Computed values

| Formula | Symmetry | System | Theory | Result |
|---|---|---|---|---|
| nevskite (BiSe) | P-3m1 | -0.8% biaxial strain in the (0001) plane | PBE+D3(BJ) | strain along the (0001) plane normal 0.905 % |
| MoNbS4 | R3m, rhombohedral | +0.8% uniaxial strain parallel to [1-100] | PBE+D3(BJ) | average transverse strain -0.170 % |